Simulation summary

tetragonal SnBa4F10 (I4/m)
functional: r²SCAN
mean atomic volume: 19.1 Å3/atom